{"compound": "interstitial H in amorphous In-La oxide (In:La = 5:1)", "system": "mean over sites", "method": "HSE06 (relaxed in HSE06)", "remark": "a learned potential made the glass; probably too shallow; leaves out levels buried in the valence band, so may be too shallow", "Kohn-Sham eigenvalue of the occupied H state minus E_CBM (q = -1) [eV]": -2.06}
{"compound": "aqueous conversion of [As(C2H3O2)2(OH)] (trigonal pyramidal, singlet, ligand bound by 2 carboxyl O) to [As(C2H3O2)2(OH)(H2O)] (seesaw, singlet, ligand bound by 2 carboxyl O)", "system": "balanced by liquid water; ligand, in any protonation state: acetate", "method": "ωB97M-V/SMD//B3LYP-D4 with no outer waters", "remark": "not checked against measurements", "change in standard Gibbs free energy at 25 °C [kJ mol⁻¹]": 25.0}
{"compound": "α-Al2O3", "space_group": "R-3c", "system": "As on O's site, net spin 1 μB at charge +4 and 0 μB at charge +3", "method": "HSE06", "remark": "it has rearranged away from the named sites; an unsure charge correction; such values missed their lab check", "Franck–Condon relaxation energy in charge state +4 after a vertical transition from charge state +3 [eV]": 1.57, "HR factor, q = +4, starting at the q = +3 geometry": 31, "1D effective phonon energy ħΩ, charge +4, +4/+3 CCD [meV]": 43, "Franck–Condon relaxation energy in charge state +3 after a vertical transition from charge state +4 [eV]": 1.61, "HR factor, q = +3, starting at the q = +4 geometry": 27, "1D effective phonon energy ħΩ, charge +3, +4/+3 CCD [meV]": 52}
{"compound": "monolayer WS2 with an adsorbed Zn_5 cluster", "system": "lowest form found, unreacted with the surface", "method": "rev-vdW-DF2", "remark": "the same calculation in r2SCAN+rVV10 missed its lab check; a larger cell may hold a lower, longer shape", "energy gain per atom on clustering of isolated adatoms (positive if clustering is favorable) [eV]": 0.15, "energy to remove one atom from the cluster as an isolated adatom [eV]": 0.17, "formation energy per metal atom (reference: bulk metal) [eV]": 0.80, "Eb = (E_slab + n E_atom − E_cluster/slab)/n [eV]": 0.30, "dissociation energy into adsorbed 3-atom and 2-atom clusters [eV]": 0.33}
{"compound": "a Ge dangling bond (backed by two Ge and one O) with Sb in place of the Ge near the interface of Al2O3 on Ge(001)", "system": "0.8 Å into the Ge from interface 1, the upper (001) face of Ge against Al2O3", "method": "r2SCAN", "remark": "one site in one model; one charge is only metastable; the same calculation in HSE06 missed its lab check", "trap energy ET − EV for the 0/-1 transition, referenced to the Ge valence band [eV]": 0.33, "trap energy ET − EV for the -1/-2 transition, referenced to the Ge valence band [eV]": 0.48}
{"compound": "*CHCHCCHCHCHC decomposition to *CHCCHCHCHC + *CH over the Ni/Si-terminated (010) facet of NiSi (lattice constants b < a < c)", "method": "RPBE//rev-vdW-DF2", "remark": "the surface itself rearranges; the barrier may be too low, as DFT didn't follow the whole path", "ETS − EIS, with the adsorbed reactant as initial state [eV]": 1.17}
{"compound": "gas-phase reaction MoH2Cp2 + Si(NH2)(OSiH3)3 → MoH(NHSi(OSiH3)3)Cp2 + H2", "system": "second reactant: a molecular model of an amino group on oxide; surface modeled: silicon oxynitride", "method": "ωB97X-D3(BJ)", "r(Mo–H) of the reacting bond in the first reactant [Å]": 1.67, "Mayer bond order of the reacting Mo-H bond in the first reactant": 0.84, "atomic charge of Mo in the first reactant from Hirshfeld population analysis [e]": 0.35, "reacting H-N bond distance in reactant 2 [Å]": 1.01, "Mayer bond order of the second reactant's reacting hydrogen–nitrogen bond": 0.93}
{"compound": "hexagonal La2O3", "space_group": "P-3m1", "system": "C incorporated on the La sublattice, net spin 2 μB at charge -3 and 1 μB at charge -4", "method": "HSE06", "remark": "the same atoms are lower as another defect; such barriers missed their lab check, and real ones can be far lower", "ΔEb for electron capture, q = -3 (classical, from potential energy curves along the configuration coordinate) [eV]": 0.00, "electron capture barrier from Marcus theory (initial charge state -3) [eV]": 0.00}